{"compound": "SnGeO4", "space_group": "P21/c", "system": "(001) surface, 7.4 Å film", "method": "HSE06", "ionization potential [eV]": 8.5}